Pt(111)/w-Al0.67Sc0.33N(0001)/Pt(111) capacitor in short circuit, 8 cation planes thick, ordered alloy with zigzag chains of the rarer cation, fcc Pt strained to fit the film, abrupt single-domain model, with Hf in place of all the outermost cations at its top interface, polarized toward the top interface, at the interface that the polarization points away from | r2SCAN+rVV10 (remark: not checked against measurements) | N(film)–Pt(electrode) contacts per unit interface area 10.9 per nm² | closest N(film)···Pt(electrode) contact 2.10 Å | ⟨d⟩ of N(film)–Pt(electrode) contacts 2.13 Å | Sc(film)–Pt(electrode) contacts per unit interface area 14.5 per nm² | closest Sc(film)···Pt(electrode) contact 2.65 Å | ⟨d⟩ of Sc(film)–Pt(electrode) contacts 3.30 Å